With r²SCAN on r²SCAN+rVV10 geometries, we obtain for a free-standing fluorite-type CeO2 (Fm-3m) nanosheet with (111) faces and 6 cation layers (1×2 cell, bare, doped with 2 Y for Ce and 1 O vacancy per 102 Å² cell, dopants in the middle layers) (remark: not checked against measurements) a solution energy (taking up bixbyite Y2O3 and giving off fluorite CeO2) of 0.335 eV per Y and a magnitude of the change on doping in the vacuum-level step of 0.12 eV.

Calculations on a free-standing (-111) film of 6 cation layers cut from monoclinic (P21/c) HfO2 (2×1 cell, bare, doped with 2 Y for Hf and 1 O vacancy per 87 Å² cell, dopants in the outermost cation layer) with LDA on r²SCAN+rVV10 geometries (remark: not checked against measurements) yield a solution energy (taking up bixbyite Y2O3 and giving off monoclinic HfO2) of -0.519 eV per Y and a change on doping in the vacuum-level step (face near the dopants minus far face) of -0.52 eV.